First-principles data

Within HSE06-D3//r2SCAN+rVV10, InMe3 adsorbed on chlorinated monoclinic HfO2(-111), with 2.3 terminal Cl and 6.9 bridging Cl per nm² (coverage 0.76 per nm², intact) (remark: not checked against measurements; at best metastable, as a reacted form is lower in r2SCAN+rVV10) is found to have an adsorption energy E$_{ads}$ (negative = exothermic) of -0.70 eV.
Within rev-vdW-DF2, a methanol molecule adsorbed on the clean (110) surface of RuAl (coverage 1.00 per nm², intact) (remark: the same calculation in r2SCAN+rVV10 missed its lab check) is found to have an adsorption energy E$_{ads}$ (negative = exothermic) of -0.70 eV.
Within r2SCAN+rVV10//rev-vdW-DF2, HCl adsorbed on Mo(110) (remark: the same calculation in rev-vdW-DF2 missed its lab check; some starts fell apart, so it may be short-lived) is found to have an E$_{ads}$ (negative if bound) of -0.43 eV.
adsorbed CH$_3$ on Rh(111) with preadsorbed CO at 9.9 per nm² (1.01 nm² cell) was studied in r2SCAN+rVV10//rev-vdW-DF2 (remark: the same calculation in rev-vdW-DF2 missed its lab check on clean surfaces; the slab's lower magnetic state isn't used), where its E$_{ads}$ (negative if bound) equals -1.64 eV and its E$_{ads}$ − E$_{ads}$(clean surface), positive if weaker equals 0.49 eV.